DFT results

Within PBEsol ΔSCF on r²SCAN+rVV10 geometries, a surface Zr atom (bonded to 7 O and H, and to Si of the adsorbate; 1.2 Å below the adsorbate-free surface's top heavy atom) beside reacted SiH2I2 (split into SiH2 (on O and Zr), I (on Zr) and I (with no bond to the surface)) on hydroxylated monoclinic ZrO2(-111), with 4.5 bridging OH per nm² (coverage 0.75 per nm²) (remark: its lab check passed, but had no case like this; other products may be lower; less sure, as electrons probably drifted into a level that the hole pulls down; less sure for a transition metal in a compound) is found to have a zirconium 3d5/2 core-electron binding energy shift (ΔCEBE) from the same level in the substrate of 0.23 eV.